Formula & System & Method & Remark & Apparent barrier (transition state vs. separated reactants) [eV] & Surface reaction barrier starting from the adsorbed state [eV] & Inhibitor-induced shift in transition-state energy (inhibited minus uninhibited surface, each at its best site) [eV] & E(adsorbed products) − E(separated reactants) [eV] \\
\hline
β-Si3N4(0001) with 6.0 OH and 6.0 NH per nm² & reaction O-H* + Ru(tmm)(CO)3 → O-Ru(CO)3(tmm·H)* (Ru(tmm)(CO)3 = tricarbonyl(trimethylenemethane)ruthenium) at a full inhibitor layer of bis(dimethylamino)dimethylsilane (bound by SiMe2(NMe2)2 + H* → SiC4H12N* + C2H7N; 2.0 per nm²), less one molecule per cell,, 1.50 nm² cell & ωB97M-V//r²SCAN+rVV10 & not checked against measurements; the slab has a lower form & 0.73 & 1.50 & -0.10 & -0.60 \\